Computed values

| formula | symmetry | method | θD^el [K] | experiment |
|---|---|---|---|---|
| Li2YRhO4 | P2/m | DFT-PBEsol | 471.2 | - |
| ScZr2Al | P4/mmm | DFT-PBEsol | 337.1 | - |
| Cu₂S₃ (copper sulfide) | Fdd2 | DFT-PBEsol | 325.8 | - |
| Ca2MoO5 | C2 | DFT-PBEsol | 395.3 | - |
| NbO (niobium oxide) | R-3m | DFT-PBEsol | 627.7 | NbO (ordered defect NaCl, Pm-3m): Debye temperature 657 K (calorimetric, extrapolated to 0 K) |
| intermetallic Ti₄CoPd | Cmmm | DFT-PBEsol | 424.9 | - |
| intermetallic Ta₂Mn | I4/mmm | DFT-PBEsol | 348.5 | - |
| TlPbI3 | R-3 | DFT-PBEsol | 62.20 | - |